Crystal & Symmetry & System & Functional & Remark & Result \\
\hline
monoclinic P21/c Hf0.5Zr0.5O2 co-doped with Si (3.12%) and Ce (3.12%) on the cation sublattice & - & unstressed, disorder represented by a single Hf15Zr15SiCeO64 quasirandom cell & GGA-PBEsol & not checked against measurements & tr(ε∞)/3 5.13 \\
iron monoaluminide (FeAl) & Pm-3m, no. 221 & sheared along [001] on (110), cell otherwise free to relax & RPBE & past the first instability in r2SCAN & true shear stress at a shear strain of 17.5% 18.7 GPa; true shear stress at a shear strain of 21% 19.8 GPa; true shear stress at a shear strain of 24.5% 20.1 GPa; true shear stress at a shear strain of 28% 20.0 GPa; true shear stress at a shear strain of 31.5% 19.5 GPa \\
gaseous MoHCl2 & - & name: dichlorohydridomolybdenum & G0W0@ωB97X-D3(BJ)//ωB97X-D3(BJ) & not checked against measurements & ionisation energy of occupied level 1, counted from the highest, degenerate levels grouped 9.1 eV; ionisation energy of occupied level 2, counted from the highest, degenerate levels grouped 9.6 eV; ionisation energy of occupied level 3, counted from the highest, degenerate levels grouped 9.9 eV; ionisation energy of occupied level 4, counted from the highest, degenerate levels grouped 11.9 eV; ionisation energy of occupied level 5, counted from the highest, degenerate levels grouped 12.1 eV; ionisation energy of occupied level 6, counted from the highest, degenerate levels grouped 12.3 eV \\
hydroxylated α-cristobalite SiO2(101) (single silanols, 4.9 OH/nm²) & - & band of the antisymmetric Mo-Cl stretch of Cl bonded to Mo (one mode per cell) at the reacting site after the step O-MoCl4* + N2H4 → O-MoCl3(NHNH2)* + HCl (earlier: MoCl5 binds at O-H and loses Cl as HCl), 1.6 nm² supercell & rev-vdW-DF2 & not checked against measurements; the product may have lower forms & infrared intensity I⊥ (per cell, field perpendicular to the surface plane) 0.7 km/mol \\
zircon-type hafnium(IV) silicate & - & Au substitutional on Si (AuSi) & HSE & - & nearest-neighbor Au-O distance (charge state +1) 1.85 Å; Au off-site displacement, q = +1 0.05 Å; nearest-neighbor Au-O distance (charge state 0) 1.90 Å; Au off-site displacement, q = 0 0.00 Å; nearest-neighbor Au-O distance (charge state -1) 1.94 Å; Au off-site displacement, q = -1 0.01 Å \\
amorphous In-Ga-O with In:Ga = 1:1 & - & O atom (bonded to 3 In; 3.41 Å from the defect) at an O vacancy (charge +2; the missing O was bonded to 3 In and 1 Ga; nearest metals In at 2.1 Å, Ga at 2.2 Å, In at 2.3 Å, In at 2.6 Å and Ga at 3.4 Å) & r²SCAN & not checked against measurements; a learned potential made the glass; without the cell's charged background, about 0.2 eV higher per unit of positive charge; with the core hole its sign may differ & O 1s XPS binding energy shift (initial-state approximation) referenced to the mean of all O sites in the defect-free film -0.17 eV; initial-state O 1s core-level binding energy shift relative to the same atom in the defect-free structure 0.09 eV \\
a-In–Ga–Zn–O with cation ratio In:Ga:Zn = 5:1:3 & - & 40 In atoms, defect-free, melt-quenched sample 5 & r²SCAN & such values missed their lab check, which had only other elements; a learned potential made the glass & mean absolute ¹¹⁵In quadrupolar coupling constant C_Q over all sites 206 MHz; average magnitude of C_Q(¹¹⁵In) for the 19 In atoms bonded to 5 O 242 MHz; average magnitude of C_Q(¹¹⁵In) for the 19 In atoms bonded to 6 O 174 MHz \\
near-interface O interstitial in the o-Hf0.5Zr0.5O2(100)/a-SiO2 stack & - & 0.8 Å into amorphous SiO2 from interface 2, bonded to 1 O + 1 Si at charge +2 and to 1 Hf + 2 Si at charge -2 & HSE & one site in one model; this method missed its lab check & U_eff = E(q+1) + E(q−1) − 2E(q) at q = 0 1.89 eV \\
rhodium aluminide (RhAl) & Pm-3m, no. 221 & Re substitutional on Rh (ReRh), rich limits from the elemental reference phases or the onset of spontaneous vacancy formation, neglecting secondary compound phases & r²SCAN & not checked against measurements & heat of solution of bulk rhenium at the Rh-rich limit 1.55 eV; heat of solution of bulk rhenium at the Al-rich limit -0.23 eV \\
regular In–O bond, near-interface, Al2O3 on In0.5Ga0.5As(001) with cation termination & - & 0.5 Å into the amorphous Al2O3 from interface 1, the upper cation-terminated (001) face of In0.5Ga0.5As against Al2O3, total charge 0, reaction: In-O + H2O → In-OH + H-O & HISS & one path at one site in one model; the products have a lower arrangement; not checked against measurements & EFS relative to neutral site + H2O(g) 0.35 eV \\
defective anatase TiO2 (16 f.u. cell, 4 Ti → P, 1 Ti vacancy) & - & relaxed to zero stress, lowest-energy configuration sampled, SG P1, axes as in ideal anatase, a ≤ b & DFT-LDA & not checked against measurements; includes local shifts around the defects & average a-axis polar displacement of titanium atoms 0.013 Å; mean Ti polar displacement along the b axis 0.120 Å; mean Ti polar displacement ⟨uc⟩ 0.084 Å; ionic contribution to the polarization based on formal charges 38.4 μC/cm2 \\
the reaction WOF4* + H* → WOF3* + HF* on Si-terminated tetragonal WSi2(112) precovered with 7.2 H per nm² & - & 1.24 nm² cell & optB88-vdW//rev-vdW-DF2 & the same calculation in rev-vdW-DF2 missed its lab check on clean surfaces' barriers; it binds differently on the clean surface & TS energy shift, covered minus clean surface, gas-referenced 0.21 eV \\
β-trisilicon tetranitride & - & vacancy–B defect pair (VN–BSi), on N bonded to 3 Si at 1.73 Å on average, magnetization 0 μB per cell at charge 0 and 1 μB per cell at charge -1 & HISS & one charge is never the lowest (negative U); such barriers missed their lab check, and real ones can be far lower & non-radiative electron-capture barrier by Marcus theory, starting from charge state 0 0.02 eV \\
solid Os(C5Me5)(C10H11) (C10H11 has SMILES [CH2-]C(C)=Cc1ccccc1) & - & molecular crystal, space group P21/c, Z = 4 in the primitive cell, hypothetical structure based on the Ru analogue & PBE0-D4//rev-vdW-DF2 & the same calculation in rev-vdW-DF2 missed its lab check on differences between like compounds & static energy of sublimation ΔE_sub, phonons and molecular vibrations excluded 104.1 kJ mol⁻¹; approximate solid-to-gas enthalpy change at 298 K (static energy change − 2RT) 99.2 kJ mol⁻¹; D4 dispersion contribution to the static sublimation energy 122.7 kJ mol⁻¹ \\
a-In–Ga–Zn–O with cation ratio In:Ga:Zn = 2:1:1 & - & Zn atom (bonded to 3 O and 1 H; to 4 O without the defect; 1.99 Å from the defect) at an O vacancy holding two H (charge +2; as one H on metal and a hydroxyl; the missing O was bonded to 1 In, 2 Ga and 1 Zn; nearest metals Ga at 1.7 Å, Zn at 2.0 Å, In at 2.2 Å, Ga at 2.9 Å and In at 3.8 Å) & HSE06 on r2SCAN geometries & such values missed their lab check; a learned potential made the glass & ⁶⁷Zn quadrupolar coupling constant C_Q 37.9 MHz \\
bare In0.5Ga0.5As(110) & - & etch step *InCl + HCl(g) → *InCl-Cl + H (on 1 As) (HCl splitting its H-Cl bond; once the site has reacted with 1 HCl), 1.46 nm² cell & r2SCAN+rVV10 & its k-points omit Γ, so the gap may be too wide; the alloy is an ordered stand-in & energy of the highest occupied state of the initial slab, referenced to vacuum -5.68 eV; slab conduction band minimum (CBM) including surface states, relative to vacuum, before reaction -4.03 eV \\
IGZO (ZnInGaO4) & R3m, no. 160 & Ce substitutional on In (CeIn), ordered host, 1×10²⁰ defects per cm³ in charge state +1, excluding free-carrier scattering & PBEsol (partly with r2SCAN force constants) + T-matrix and Boltzmann transport & the same calculation in r2SCAN missed its lab check on dopants that give free carriers; the real, disordered material conducts heat much less well & average phonon-defect relaxation rate 1/τ at 0.5 THz, mass mismatch only 0.00086 ns⁻¹; average phonon-defect relaxation rate 1/τ at 1 THz, mass mismatch only 0.015 ns⁻¹; average phonon-defect relaxation rate 1/τ at 1.5 THz, mass mismatch only 0.087 ns⁻¹; average phonon-defect relaxation rate 1/τ at 2 THz, mass mismatch only 0.41 ns⁻¹; average phonon-defect relaxation rate 1/τ at 3 THz, mass mismatch only 3.7 ns⁻¹; average phonon-defect relaxation rate 1/τ at 4 THz, mass mismatch only 5.6 ns⁻¹ \\
ruthenium monoaluminide (RuAl) & Pm-3m, no. 221 & Be diffusion via vacancies, replacing ruthenium, with a ruthenium-site vacancy as its partner & RPBE on r2SCAN geometries & not checked against measurements; an upper bound; activation energies built on it missed their lab check & migration barrier in all three dimensions 2.19 eV; highest saddle-point energy for solute jumps, relative to the most stable solute–vacancy pair 1.90 eV \\
hydroxylated α-Al2O3(0001) slab carrying 15.3 bridging OH groups per square nanometre & - & reaction O-H* + GeBr4 → O-GeBr3* + HBr (first ligand exchange), 1.37 nm² surface cell & RPBE//r2SCAN+rVV10 & not checked against measurements & energy change on reactant adsorption (adsorbed minus separated) 0.22 eV; reaction energy with reactants and products at infinite separation 1.25 eV; reaction energy at the best site found, after byproduct desorption and relative to the separated reactants 1.20 eV \\
La2Hf2O7 glass & - & reaction La-O + NH3 → La-NH2 + H-O of one molecule with one La-O bond, single typical site, bond length 2.55 Å, first shell of target La: 8 O, of leaving O: 1 Hf and 3 La, angles to the bond at O: 101°, 111°, 115° & PBE0-D3(BJ) on r2SCAN+rVV10 geometries & a learned potential made the glass; the attacked bond doesn't fully break & calculated cell bandgap at the Γ point after the reaction 5.82 eV \\
the reaction CHCHN* → C2H2* + N* on Al-terminated NiAl(100) & - & - & r2SCAN+rVV10//rev-vdW-DF2 & the same calculation in rev-vdW-DF2 missed its lab check; a much lower path may exist & intrinsic activation energy of the surface step, from the adsorbed reactant 1.92 eV \\
NH2/H-terminated GaN(10-10) (one NH2 on each surface Ga, one H on each surface N) & - & band of the rock of NH2 bonded to Ga (one mode per cell) at the reacting site after the step N-H* + SiMe3(NMe2) → N-SiMe3* + HNMe2, 1.0 nm² supercell & GGA-PBEsol & not checked against measurements; another conformer than in r2SCAN+rVV10; the product may have lower forms & infrared intensity I⊥ (per cell, field perpendicular to the surface plane) 1.0 km/mol \\
bare CuO(111) & - & reaction CuCl2(PMe3)2* + 2 H* (on O) → Cu vacancy holding 2 H + CuCl2(PMe3)2(g) at a top Cu atom (originally bonded to 3 O), 1.39 nm² cell & HSE06-D3(BJ)//r2SCAN+rVV10 & not checked against measurements; a state is an ion pair, not a neutral adsorbed molecule; a state may be metastable; an electron also moves, which the equation doesn't show; another spin state is close in energy; r2SCAN+rVV10 distorts this crystal's cell & energy required for desorption of the etch product 2.20 eV \\
dissociation of adsorbed Ir(CH2CHCH2)(CO)3 to adsorbed Ir(CO)3 and CH2CHCH2 on the Ir(211) surface with NH preadsorbed at a coverage of 7.7 nm⁻² & - & 1.82 nm² surface supercell & rev-vdW-DF2 & this method missed its lab check on clean surfaces' barriers; the barrier may be far too high, as the path may not begin at the reactant's lowest pose & apparent activation energy relative to the gas-phase reactant -2.06 eV; TS energy shift, covered minus clean surface, gas-referenced 1.71 eV \\